Ta$_{6}$CN$_{2}$ (P-31m), neutral carbon-on-nitrogen antisite ($\mathrm{C_{N}}$), 27-atom cell; GGA-PBE; electronic density of states near the Fermi level (within about 0.4 eV): 0.329 states/eV per atom
Nb$_{2}$Cd$_{3}$P$_{4}$ (P-43m), magnesium-for-cadmium substitution ($\mathrm{Mg_{Cd}}$), 1 in 12; GGA-PBEsol; electronic density of states near the Fermi level (within about 0.4 eV): 0.562 states/eV per atom
Mo$_{2}$RuCo (P4/mmm), neutral ruthenium-on-molybdenum antisite ($\mathrm{Ru_{Mo}}$), 32-atom cell; r2SCAN meta-GGA; electronic density of states near the Fermi level (within about 0.4 eV): 0.872 states/eV per atom
Ir2ZnSi2 (P-3m1), neutral Ir vacancy, 30-atom cell; GGA-PBE; electronic density of states near the Fermi level (within about 0.4 eV): 0.349 states/eV per atom
molybdenum mononitride (P6$_{3}$/mmc), neutral missing molybdenum atom ($\mathrm{V_{Mo}}$) (site 1 of 2), 32-atom cell; DFT-LDA; electronic density of states near the Fermi level (within about 0.4 eV): 0.399 states/eV per atom
HfZr$_{2}$N$_{3}$ (P-3m1), niobium-for-zirconium substitution ($\mathrm{Nb_{Zr}}$) (site 1 of 2), 8.33% Nb; revPBE; electronic density of states near the Fermi level (within about 0.4 eV): 0.274 states/eV per atom
KAu4Sn2 (I4/mcm), Rb substituting for K, 1 in 4; r2SCAN meta-GGA (remark: doubtful); electronic density of states near the Fermi level (within about 0.4 eV): 0.328 states/eV per atom
Ti$_{8}$C$_{5}$ (R-3m); RPBE (remark: doubtful: the average over energy may be far from the value at the Fermi level itself, and can even change the other way); electronic density of states near the Fermi level (within about 0.4 eV): 0.505 states/eV per atom
HfReS2Se2 (P-6m2), Br substituting for S, 1 in 8; PBE+D3(BJ); electronic density of states near the Fermi level (within about 0.4 eV): 0.531 states/eV per atom
Li4CaCdGe2 (R-3m); vdW-DF-cx; electronic density of states near the Fermi level (within about 0.4 eV): 0.264 states/eV per atom
SrPd$_{3}$O$_{4}$ (Pm-3n), fluorine-for-oxygen substitution ($\mathrm{F_{O}}$), 1 in 16; r2SCAN meta-GGA; electronic density of states near the Fermi level (within about 0.4 eV): 0.204 states/eV per atom
CaCu5-type YNi$_{5}$; GGA-PBE; electronic density of states near the Fermi level (within about 0.4 eV): 1.102 states/eV per atom; near-E$_{F}$ spin polarization: -26.39 %; maximum local spin moment: 0.300 μB